DFT results

r²SCAN predicts that amorphous indium-tantalum oxide with a cation ratio of In:Ta = 5:1 (remark: a learned potential made the glass; not checked against measurements) has a share of In atoms with coordination number 4 of 1 %, a share of In atoms with coordination number 5 of 40 %, a share of In atoms with coordination number 6 of 56 % and a share of In atoms with coordination number 7 of 4 %.